DFT results

Crystal	Symmetry	Case	Method	Remark	Result
oxygen vacancy near the GeO$_2$/Ge(001) interface	-	interface 1, depth 0.4 Å into a-GeO$_2$, 2 germanium neighbors	TASK	one site in one model; one charge is only metastable; the same calculation in HSE06 missed its lab check	Fermi energy relative to the Ge VBM at which charge states +1 and 0 are equally stable -0.66 eV; Fermi energy relative to the Ge VBM at which charge states 0 and -1 are equally stable 1.13 eV; Fermi energy relative to the Ge VBM at which charge states 0 and -2 are equally stable 0.85 eV
single interstitial Au atom in a-HfO$_2$	-	charge state +1, averaged over cells	r2SCAN	a learned potential made the glass	Bader charge on the gold (Au) atom before migration 0.41 e; N↑ − N↓ in the initial state of migration 0.0 Bohr magnetons; d$_{min}$(Au–X), X = any atom, migration initial state 2.02 angstrom; distortion energy of the amorphous matrix in the initial state of migration 1.05 eV
RhAl	Pm$\bar{3}$m, No. 221	magnesium atoms randomly occupying aluminum lattice sites, defect-to-lattice-site ratio 25.0:100, corresponding to 50% of the aluminum positions	r2SCAN on PBEsol geometries	-	density of states at the Fermi level 0.27 states/(eV atom)
amorphous oxide of In and Zn in the atomic ratio 1:1	-	O atom (of those within 4 Å) whose 1s level changes most at an O vacancy (charge +2)	r2SCAN ΔSCF	not checked against measurements; a learned potential made the glass; some sites aren't minima in HSE06; some sites include a lasting rearrangement of the glass	intersite spread in the chemical shift of the O 1s photoelectron binding energy (1σ, 32 sites) 0.39 eV
clean W(110)	-	band of the rock of CH3 bonded to C (mixed with the twist of CH2 bonded to C and S; the higher in wavenumber of 2 such; one mode per cell) at the reacting site after the step EtSH → SEt* + H* (EtSH dissociates at a bond to H), 1.1 nm² supercell	r2SCAN+rVV10	not checked against measurements; the product may have lower forms	infrared intensity I$_⊥$ (per cell, field perpendicular to the surface plane) 0.4 km/mol
H interstitial near the Si$_2$N$_2$O–Si(001) interface	-	depth of 0.1 Å in amorphous Si$_2$N$_2$O from interface 2, 1 N neighbor(s) in charge state +1, 1 Si neighbor(s) in charge state -1	HSE06	one site in one model; a metastable level; its depth differs with its charge; this method missed its lab check; includes rebonding	mass-weighted displacement ΔQ between charge states 0 and -1 7.6 amu^½ Å
wurtzite ZnO	-	Cu-Al pair ($\mathrm{Cu_{Zn}}$–$\mathrm{Al_{Zn}}$), charge +1, Cs symmetry, local vibrational mode: the 7th highest of 7, in a phonon gap	r2SCAN	-	kinetic energy distribution (KED) fraction for the Al atom in the defect 0.29; squared amplitude of the normalised mass-weighted eigenvector on one O atom at a distance of 1.80 Å from the defect Al 0.13; kinetic energy distribution (KED) fraction for the more strongly contributing of 2 O atoms located 1.79 Å from the defect Al 0.09; kinetic energy distribution (KED) fraction for one zinc atom in the vicinity of the defect 0.07; squared amplitude of the normalised mass-weighted eigenvector on one O atom at a distance of 1.77 Å from the defect Al 0.07; mode kinetic energy fraction on O at 1.79 Å from the defect Al atom (lower value of 2 such neighbors) 0.07
hafnon (HfSiO$_4$)	-	H-Si pair ($\mathrm{H_{i}}$–$\mathrm{Si_{Hf}}$), charge +2, spin 1/2, about C1 symmetry, nucleus: H with 1 O at 0.98 Å, part of the defect, 2.79 Å from the atom with the most spin	PBEsol on HSE06 geometries	-	¹H Fermi contact coupling 0.04 MHz; ¹H dipolar hyperfine coupling T (A∥ = a$_{iso}$ + 2T) 2.03 MHz; atomic spin population (Voronoi partitioning) -0.001 electrons
amorphous Ga-Zn oxide (Ga:Zn = 1:1)	-	Ga atom (bonded to 4 O; 2.90 Å from the defect) at an O vacancy holding one H (charge +1; as H on metal; the missing O was bonded to 1 Ga and 2 Zn; nearest metals Zn at 1.7 Å, Zn at 2.0 Å, Ga at 2.9 Å, Ga at 3.0 Å and Ga at 3.4 Å)	r2SCAN	not checked against measurements; a learned potential made the glass; without the cell's charged background, about 0.2 eV higher per unit of positive charge; with the core hole its sign may differ	Ga 1s XPS binding energy shift (initial-state approximation) referenced to the mean of all Ga sites in the defect-free film 0.41 eV; initial-state contribution to the Ga 1s binding energy shift, referenced to the same atom with no defect present 0.52 eV
gas-phase dissociative electron attachment e⁻ + SbH(NEtMe)2 → SbH(NEtMe)⁻ + NEtMe	-	-	B2GP-PLYP-D3(BJ)//ωB97X-D3(BJ)	not checked against measurements	E$_{th}$ (thermochemical, 0 K) 1.08 eV
1T-HfS$_2$-monolayer-supported Nb6 cluster	-	unreacted on the surface	PBEsol	the same calculation in r2SCAN+rVV10 missed its lab check; rests on an intact structure that is metastable against reacting with the surface	heaped or upright form energy, taken relative to the flat-lying form -0.67 eV
the aqueous cleavage of the Si-O bond of Si(CH3)2(OH)-OSi(OH)3 (a cluster model of a low-k organosilicate) by HF with H3O⁺	-	3 further explicit waters, etchant at 1 mol/L, its parts already together, direct path with no adduct	r2SCAN-D4/SMD//B3LYP-D4	this method missed its lab check	log10 of the Eyring rate constant per bond (s⁻¹) at 25 °C and 1 M preassociated etchant 0.3